First-principles data

NbWS2Se2 [Cm] by GGA-PBE -> density of states within about 0.4 eV of the Fermi level 0.431 states/eV per atom
monoclinic Ga2Al3NP4 [Cm] by SevenNet-0 (machine-learned potential) -> elastic Debye temperature 416.9 K
orthorhombic MgGeN2 [Pna21] by GGA-PBEsol -> volume 11.8 Å³ per atom
EuS [Fm-3m] by GGA-PBEsol -> density of states within about 0.2 eV of the Fermi level 1.689 states/eV per atom, mean Fermi velocity 0.858 10⁵ m/s, spin polarisation near the Fermi level 92.14 %, largest spin moment on one atom 6.530 μB
monoclinic bismuth niobate [P2/c], Mo incorporated on the Nb sublattice (MoNb), site fraction 1/4 by GGA-PBE -> lattice constant a 5.287 Å, lattice constant b 5.715 Å, lattice constant c 5.400 Å, mean distance from the doped site to its 6 nearest neighbours 2.007 Å, change in volume per atom -0.532 %
rhombohedral ordered Ga0.25Al0.75As (11-20) surface [R3m], 10.0 Å thick film by PBE+D3 (remark: doubtful: it includes the strain energy of another functional's geometry) -> surface energy 0.92 J/m²
cubic KIn3 [Fm-3m] by GGA-PBEsol -> lattice constant a 7.581 Å, density 5.846 g/cm³, mean distance to the nearest neighbour 3.283 Å, shortest distance between two atoms 3.283 Å
trigonal WMoS3Te [P3m1], As incorporated on the S sublattice (AsS) (site 1 of 3), site fraction 1/12 by PBE+D3(BJ) -> lattice constant a 3.247 Å, lattice constant c 12.35 Å, mean distance from the doped site to its 3 nearest neighbours 2.556 Å, change in volume per atom -0.022 %